Simulation summary

1. FeNi2Zn (I4/mmm, No. 139): r2SCAN R(450 nm) 65 %, R(550 nm) 63 %, R(633 nm) 61 %, R(650 nm) 60 %
2. HfCu12 (I4/mmm): r2SCAN R(450 nm) 63 %, R(550 nm) 59 %, R(633 nm) 65 %, R(650 nm) 67 %